Computed values

* AlBN2 in P3m1, -4.5% biaxial strain in the (0001) plane: PBE volume 7.7 A^3/atom
* Li5In3O4 in C2/m: MACE-MPA-0 (machine-learned potential) (remark: doubtful: it relaxed to a cell whose proportions differ from the given one's by over 8%) volume 13.5 A^3/atom